Compound	Space group	Functional	Electron density of states mass [m_e]	Effective density of conduction states at 300 K [per cm³]	Distance to the next conduction band of its spin [eV]	Hole mass [m_e]	Hole density of states mass [m_e]	Effective density of valence states at 300 K [per cm³]
Na2NpSnS4	P2/m	r²SCAN	12	1e+21	0.02	0.88	1.9	6.7e+19